Task: estimate the HSE06 result for a complex of a germanium substitutional on aluminum and a nitrogen self-interstitial in 2H-AlN (charge -1, spin 1/2, about Cs symmetry, nucleus: N with 3 Al at 1.83 to 1.91 Å and 1 Ge at 2.03 Å, 2.03 Å from the atom with the most spin) (remark: this charge is never the stable one).
Answer: isotropic ¹⁴N hfcc 41.0 MHz, axial part b of the ¹⁴N hyperfine interaction (A∥ = a$_{iso}$ + 2b) 7.22 MHz, ¹⁴N quadrupole coupling constant e²qQ/h 1.63 MHz, η 0.65, spin density integrated over the atom's Voronoi cell 0.144 electrons and l = 0 projected spin population in the atom's PAW sphere 0.015 electrons